Simulation summary

Formula & Symmetry & System & Theory & Remark & Result \\
\hline
zinc-blende Si$_{0.5}$Ge$_{0.5}$ & - & vacancy-B pair (VSi–BSi), ordered alloy, total magnetic moment 1 μB for q = -2 and 0 μB for q = -3 & hybrid DFT (HSE06) & the spin is unsure; the same atoms are lower as another defect; the pair isn't bound at some charges; such values missed their lab check & emission linewidth at 0 K for hole capture by the -3 charge state 0.08 eV \\
4H-carborundum & - & vacancy-Sc pair (VC–ScSi), at the h site of C and the k site of Si, spin moment 1 μB in charge state 0 and 0 μB in charge state -1 & DFT (r2SCAN) & the spin is unsure; such values missed their lab check & emission FWHM at 0 K for electron capture in charge state 0 0.35 eV; emission linewidth at 0 K for hole capture by the -1 charge state 0.38 eV \\
zinc monoxide & - & As on the O site (AsO), spin-polarized, total moment 1 μB at charge state 0 and 0 μB at charge state -1 & hybrid DFT (HSE06) & such values missed their lab check & emission linewidth at 0 K for hole capture by the -1 charge state 0.36 eV \\
c-boron monoarsenide & - & Fe on the B site (FeB), spin-polarized, total moment 5 μB at charge state 0 and 4 μB at charge state -1 & DFT (r2SCAN) & the spin is unsure; such values missed their lab check & emission FWHM at 0 K for electron capture in charge state 0 0.10 eV; emission linewidth at 0 K for hole capture by the -1 charge state 0.10 eV \\
gallium mononitride & - & vacancy-P pair (VN–PN), total magnetic moment 0 μB for q = +1 and 1 μB for q = 0, metastable configuration at q = +1 & HISS & such values missed their lab check & emission linewidth at 0 K for hole capture by the 0 charge state 0.41 eV \\
MgO & Fm-3m & Hg on Mg's site, net spin 1 μB at charge -1 and 0 μB at charge -2 & DD-r2SCAN & such values missed their lab check & emission linewidth at 0 K for hole capture by the -2 charge state 0.71 eV \\
zinc monoselenide & - & Sn on the Zn site (SnZn), spin-polarized, total moment 1 μB at charge state +1 and 0 μB at charge state 0 & hybrid DFT (HSE06) & such values missed their lab check & emission FWHM at 0 K for electron capture in charge state +1 0.22 eV; emission linewidth at 0 K for hole capture by the 0 charge state 0.20 eV \\
m-hafnium(IV) oxide & - & oxygen divacancy (VO–VO), on O bonded to 4 Hf at 2.20 Å on average and O bonded to 4 Hf at 2.20 Å on average, magnetization 0 μB per cell at charge 0 and 1 μB per cell at charge -1, not the lowest-energy form at charge 0 & hybrid DFT (HSE06) & the host also self-traps holes; such values missed their lab check & emission linewidth at 0 K for hole capture by the -1 charge state 0.44 eV \\
monoclinic ZrO2 & P21/c & As on O's site, on the O site with 3 Zr neighbours at a mean 2.09 Å, net spin 1 μB at charge +2 and 0 μB at charge +1 & hybrid DFT (HSE06) & it has rearranged away from the named sites; one charge is never the lowest (negative U); the host also self-traps holes; such values missed their lab check & emission linewidth at 0 K for hole capture by the +1 charge state 0.42 eV \\
wurtzite AlN & P63mc & Sb on N's site, net spin 3 μB at charge +3 and 2 μB at charge +2 & hybrid DFT (HSE06) & the spin is unsure; such values missed their lab check & emission FWHM at 0 K for electron capture in charge state +3 0.50 eV \\
elemental silicon & - & Na-Au pair (Na$_{\mathrm{i}}$–Au$_{\mathrm{Si}}$), spin-polarized, total moment 1 μB at charge state +1 and 0 μB at charge state 0 & hybrid DFT (HSE06) & the spin is unsure; such values missed their lab check & emission FWHM at 0 K for electron capture in charge state +1 0.11 eV; emission linewidth at 0 K for hole capture by the 0 charge state 0.11 eV \\
beta-Ga2O3 & C2/m & Mg on Ga's site next to a vacancy of Ga, on the Ga site with 4 O neighbours at a mean 1.84 Å and the Ga site with 6 O neighbours at a mean 2.00 Å, net spin 2 μB at charge -2 and 1 μB at charge -3, in a metastable form at charge -2 & DFT (r2SCAN) & the pair isn't bound at some charges; an unsure charge correction; the host also self-traps holes; its two charges lie on unlike sites; such values missed their lab check & emission linewidth at 0 K for hole capture by the -3 charge state 0.38 eV \\
α-Al2O3 & R-3c & Te on O's site, net spin 1 μB at charge +3 and 0 μB at charge +2, in a metastable form at charge +2 & DD-r2SCAN & one charge is never the lowest (negative U); such values missed their lab check & emission FWHM at 0 K for electron capture in charge state +3 0.68 eV; emission linewidth at 0 K for hole capture by the +2 charge state 0.66 eV \\
cubic yttrium sesquioxide & Ia-3, cubic & Cu on the Y site (CuY), at the Y site with 6 O neighbors (average distance 2.28 Å), spin moment 1 μB in the -1 charge state and 0 μB in the -2 charge state & HISS & it has rearranged away from the named sites; the host also self-traps holes; such values missed their lab check & emission linewidth at 0 K for hole capture by the -2 charge state 0.51 eV \\
beta-trisilicon tetranitride & P6$_3$/m, hexagonal & Hf-C pair (HfSi–CSi), total magnetic moment 1 μB for q = +1 and 0 μB for q = 0, metastable configuration at q = +1 & HISS & such values missed their lab check & emission FWHM at 0 K for electron capture in charge state +1 0.55 eV \\
alpha-quartz silicon(IV) oxide & P3$_2$21, trigonal & As-Al pair (AsSi–AlSi), spin-polarized, total moment 1 μB at charge state +1 and 0 μB at charge state 0 & DD-r2SCAN & such values missed their lab check & emission FWHM at 0 K for electron capture in charge state +1 0.80 eV \\
zinc-blende GaP & F-43m & Ni on Ga's site, net spin 3 μB at charge 0 and 2 μB at charge -1 & DFT (r2SCAN) & such values missed their lab check & emission FWHM at 0 K for electron capture in charge state 0 0.14 eV; emission linewidth at 0 K for hole capture by the -1 charge state 0.13 eV \\
cubic diamond (carbon) & - & Mg on a lattice site (MgC), spin-polarized, total moment 3 μB at charge state +1 and 2 μB at charge state 0 & DFT (r2SCAN) & such values missed their lab check & emission linewidth at 0 K for hole capture by the 0 charge state 0.26 eV \\
rutile tin(IV) oxide & P4$_2$/mnm, tetragonal & C on the O site (CO), total magnetic moment 1 μB for q = +5 and 0 μB for q = +4, metastable configuration at q = +5 & DD-r2SCAN & it has rearranged away from the named sites; one charge is never the lowest (negative U); the same atoms are lower as another defect; a lower electronic state was found; an unsure charge correction; such values missed their lab check & emission FWHM at 0 K for electron capture in charge state +5 0.41 eV \\
ordered Hf$_{0.5}$Zr$_{0.5}$O$_2$ & Pc, monoclinic & S on the O site (SO), at an O site coordinated by 2 Hf and 1 Zr (mean distance 2.11 Å), magnetic moment 1 μB in charge state +1 and 0 μB in charge state 0 & HISS & one charge is never the lowest (negative U); such values missed their lab check & emission FWHM at 0 K for electron capture in charge state +1 0.51 eV \\
rutile GeO2 & P42/mnm & Os on Ge's site, net spin 2 μB at charge 0 and 1 μB at charge -1 & hybrid DFT (HSE06) & such values missed their lab check & emission linewidth at 0 K for hole capture by the -1 charge state 0.58 eV \\
rutile titanium(IV) oxide & P4$_2$/mnm, tetragonal & Re on the Ti site (ReTi), spin-polarized, total moment 3 μB at charge state 0 and 4 μB at charge state -1 & hybrid DFT (HSE06) & the spin is unsure; depends on the cell's size; the host also self-traps holes; such values missed their lab check & emission linewidth at 0 K for hole capture by the -1 charge state 0.53 eV \\
hexagonal lanthanum sesquioxide & P-3m1, trigonal & C on the O site (CO), total magnetic moment 0 μB for q = +4 and 1 μB for q = +3, metastable configuration at q = +4 & hybrid DFT (HSE06) & one charge is never the lowest (negative U); such values missed their lab check & emission FWHM at 0 K for electron capture in charge state +4 0.49 eV \\
zinc-blende GaSb & F-43m & Cu on Ga's site, net spin 1 μB at charge -1 and 0 μB at charge -2 & DD-r2SCAN & depends on the cell's size; such values missed their lab check & emission FWHM at 0 K for electron capture in charge state -1 0.05 eV; emission linewidth at 0 K for hole capture by the -2 charge state 0.05 eV \\
cubic calcium difluoride & - & H interstitial (H$_{\mathrm{i}}$), spin-polarized, total moment 1 μB at charge state 0 and 0 μB at charge state -1 & DD-r2SCAN & one charge is never the lowest (negative U); such values missed their lab check & emission FWHM at 0 K for electron capture in charge state 0 0.75 eV; emission linewidth at 0 K for hole capture by the -1 charge state 0.76 eV \\
indium monophosphide & - & Rh on the In site (RhIn), spin-polarized, total moment 2 μB at charge state 0 and 3 μB at charge state -1 & HISS & the spin is unsure; such values missed their lab check & emission FWHM at 0 K for electron capture in charge state 0 0.17 eV; emission linewidth at 0 K for hole capture by the -1 charge state 0.15 eV \\
wurtzite beryllium monoxide & - & O vacancy (VO), spin-polarized, total moment 1 μB at charge state +1 and 0 μB at charge state 0 & DFT (r2SCAN) & such values missed their lab check & emission FWHM at 0 K for electron capture in charge state +1 0.91 eV; emission linewidth at 0 K for hole capture by the 0 charge state 0.96 eV \\